When CaYIr$_{2}$Ga (Imm2, No. 44) (+4.5% shear strain between [001] and [100]) is calculated with DFT (r2SCAN) (remark: without LO-TO splitting), the top zone-centre optical mode is 234 cm-1.